Simulation summary

rhombohedral Co2 Fe7 Lu3 [R-3m, No. 166] by r2SCAN → enthalpy of formation -0.10 eV/atom